Computed values

Formula & Symmetry & System & Functional & Remark & net magnetization [μ_B/atom] & observed \\
\hline
B20 CrGe & P213 & -1.5% uniaxial strain along [111] & DFT (PBEsol) & - & 0.35 & - \\
Co5 Cr1 & Cmmm, no. 65 & keeping the CrRh$_5$ lattice & r2SCAN meta-GGA & - & 2.12 & - \\
Cr2 Hf1 N5 Ti2 & R3m, no. 160 & +2.4% isotropic strain within the (0001) plane & DFT (PBEsol) & - & 0.49 & - \\
GaCoF6 & R-3 & - & rMS-RPBEl & - & 0.50 & - \\
Co2 Si2 U1 & Fmmm, no. 69 & +2% isotropic strain within the (001) plane & DFT (PBEsol) & - & 0.22 & - \\
Co1 Ir1 & Pm$\bar{3}$m, no. 221 & - & r2SCAN meta-GGA & not the ground state & 1.67 & - \\
As2 La2 Mn1 Se2 Zn1 & P$\bar{4}$m2, no. 115 & - & DFT (PBEsol) & not the ground state & 0.00 & - \\
Fe1 Ir1 Nb1 Ni1 & Pmmm, no. 47 & -1.5% isotropic strain within the (001) plane & DFT (PBEsol) & - & 0.37 & - \\
Ga6 Mn1 Ni5 & Immm, no. 71 & +2% isotropic strain within the (001) plane & DFT (PBEsol) & not the ground state & 0.18 & - \\
Co1 Ge3 Pt4 & I4/mmm, no. 139 & keeping the CoPt$_4$Cu$_3$ lattice & DFT (PBEsol) & - & 0.00 & - \\
Re2Se3Te & P-6m2 & - & rev-vdW-DF2 & - & 0.11 & - \\
Fe5 Si1 & P$\bar{3}$m1, no. 164 & +0.5% isotropic strain within the (0001) plane & DFT (PBEsol) & - & 1.58 & - \\
Fe3 Rh1 & Fm$\bar{3}$m, no. 225 & - & WC & - & 2.24 & Fe0.75Rh0.25 (alloy): saturation moment per atom 2.39 μB (0 K) \\
Co2 Ru3 & I4/mmm, no. 139 & uniaxial [001] strain of +1.2% & HSE06 hybrid DFT & doubtful & 1.18 & - \\
calcite-type iron borate & R$\bar{3}$c, no. 167 & uniaxial [0001] strain of +1% & r2SCAN meta-GGA & - & 0.00 & - \\
Ti2I5Br & Cm & - & rVV10 & - & 0.25 & - \\